potassium tetrabromozincate (P2_1/m, #11)
functional: HSE06, on the structure from r2SCAN+rVV10
high-frequency dielectric constant (HSE06): 2.77

Li2CaSiO4 (I-42m)
functional: HSE06, on the structure from r2SCAN
high-frequency dielectric constant (HSE06): 2.82